Simulation summary

Within PET-MAD-S 1.6 (machine-learned potential), P1 Sc1 Zr2 (001) (Cmcm) (12.5 Å thick film) is found to have a surface energy of 2.19 J/m2. Within DFT-PBEsol, Al1 Ca2 Rh1 (11-20) (R3m) (4.2 Å thick film) is found to have a surface energy of 0.78 J/m2. Within PET-OMat-S (machine-learned potential), Cr2 Mn1 O8 Ta1 (010) (Cmmm) (9.6 Å thick film) (remark: not the ground state) is found to have a surface energy of 0.70 J/m2. Ag1 O2 Tl1 (11-20) (R-3m) (6.9 Å thick film) was studied in DFT-r2SCAN, where its surface energy equals 0.61 J/m2. Within HSE12s, Cu1 Pd2 Pt1 (110) (Cmcm) (10.8 Å thick film) (remark: doubtful: it includes the strain energy of another functional's geometry) is found to have a surface energy of 1.78 J/m2. The (11-20) surface of YScCS (R3m) (7.1 Å film) was studied in MACE-MPA-0 (machine-learned potential), where its surface energy equals 1.52 J/m2. Within DFT-PBEsol, O6 Ru1 Te1 Tl1 (11-20) (P312) (5.3 Å thick film) is found to have a surface energy of 0.44 J/m2. Co1 Ni4 Pd3 (100) (I4/mmm) (5.5 Å thick film) was studied in EAM (force field), where its surface energy equals 1.69 J/m2. Within DFT-r2SCAN, the (110) surface of MgPtPdAl (F-43m) (4.4 Å film) is found to have a surface energy of 1.25 J/m2. Ag1 Bi1 In1 (110) (F-43m) (4.8 Å thick film) was studied in DFT-HSE06 (remark: doubtful: it includes the strain energy of another functional's geometry), where its surface energy equals 0.41 J/m2. Within HSE12s, the (100) surface of FeCoGa (I4mm) (7.1 Å film) (remark: doubtful: it includes the strain energy of another functional's geometry) is found to have a surface energy of 1.29 J/m2. Within DFT-r2SCAN, Mg1 Se2 Sr1 (10-10) (R-3m) (9.5 Å thick film) (remark: doubtful: the cells may differ in a second way, such as a distortion that only some of them made, so their differences needn't come from the stated change) is found to have a surface energy of 0.76 J/m2. Within DFT-r2SCAN, ordered Hf0.5Zr0.5TaSi (100) (I4mm) (7.6 Å thick film) is found to have a surface energy of 2.60 J/m2. The (100) surface of MgGa2GeO6 (C2/c) (8.3 Å film) was studied in DFT-PBEsol, where its surface energy equals 0.29 J/m2. Ba3 La1 S4 (010) (P2/c) (8.7 Å thick film) was studied in DFT-HSE06 (remark: doubtful: it includes the strain energy of another functional's geometry), where its surface energy equals 0.65 J/m2. Mo1 O3 Y1 (100) (Pnma) (11.8 Å thick film) was studied in DFT-r2SCAN (remark: not the ground state), where its surface energy equals 1.49 J/m2. Within EAM (force field), Ta4 Ti4 W3 (110) (C2/m) (4.5 Å thick film) is found to have a surface energy of 2.01 J/m2. ordered In0.5GaAl0.5O3 (001) (C2/c) (10.4 Å thick film) was studied in DFT-HSE06, where its surface energy equals 1.38 J/m2. η-Ti3N2 (11-20) (8.9 Å thick film) was studied in DFT-HSE06 (remark: doubtful: it includes the strain energy of another functional's geometry), where its surface energy equals 2.85 J/m2. Al2 Pt1 Sr1 (11-20) (R-3m) (10.8 Å thick film) was studied in DFT-PBEsol, where its surface energy equals 1.24 J/m2. pyrite-type magnesium ditelluride (110) (5.0 Å thick film) was studied in DFT-r2SCAN, where its surface energy equals 0.39 J/m2. The (100) surface of PtPd3Ni4 (I4/mmm) (5.7 Å film) was studied in DFT-PBEsol, where its surface energy equals 2.20 J/m2. Within DFT-PBEsol, Au4 In2 Sb1 (0001) (R-3m) (13.2 Å thick film) is found to have a surface energy of 1.08 J/m2. Within DFT-r2SCAN, Br5 Ni1 Rb2 (100) (I4mm) (18.6 Å thick film) is found to have a surface energy of 0.14 J/m2. Within r²SCAN+SOC, Al1 Ga1 S1 Se2 (010) (Cc) (11.5 Å thick film) (remark: doubtful: it includes the strain energy of another functional's geometry) is found to have a surface energy of 0.38 J/m2. Al3 Co2 Pd1 Zr3 (10-10) (P-62m) (6.0 Å thick film) was studied in vdW-DF-cx (remark: doubtful: it includes the strain energy of another functional's geometry), where its surface energy equals 2.55 J/m2. Co2 Hf1 Sc1 (110) (P4/mmm) (8.8 Å thick film) was studied in DFT (LDA) (remark: doubtful: it includes the strain energy of another functional's geometry), where its surface energy equals 2.17 J/m2. Within DFT-PBEsol, Al5 Ir1 Ni3 Pt1 (110) (P4mm) (4.1 Å thick film) is found to have a surface energy of 1.87 J/m2. The (001) surface of Ta4Pd (Fmmm) (11.1 Å film) was studied in DFT-HSE06 (remark: doubtful: it includes the strain energy of another functional's geometry), where its surface energy equals 2.61 J/m2. Au1 Bi1 Sr1 (11-20) (P-6m2) (9.5 Å thick film) was studied in DFT-r2SCAN, where its surface energy equals 0.62 J/m2. Within DFT-PBEsol, Au1 Bi1 Cu1 In1 (11-20) (P3m1) (6.5 Å thick film) is found to have a surface energy of 0.78 J/m2. Within AM05, Cs4 O4 Rh1 (010) (C2/m) (13.2 Å thick film) (remark: doubtful: it includes the strain energy of another functional's geometry) is found to have a surface energy of 0.44 J/m2.